Simulation summary

With r2SCAN+rVV10, we obtain for the reaction [C2H5O]* + Hf(NMe2)4 → NMe2* + [C2H5O]Hf(NMe2)3 (Hf(NMe2)4 = tetrakis(dimethylamido)hafnium) at a full inhibitor layer of ethanol (bound by EtOH + OH* → C2H5O* + H2O; 5.7 per nm²) on Co native oxide surface model: wurtzite CoO(0001), 5.7 OH/nm², all bridging (1.40 nm² surface unit cell) (remark: an unconfirmed saddle) a Bader charge of the reacting Co atom at the transition state of 1.23 e, a Bader charge of the reacting O atom at the transition state of -1.17 e, a Bader charge of the reacting Hf atom at the transition state of 2.42 e and a Bader charge of the reacting N atom at the transition state of -1.24 e.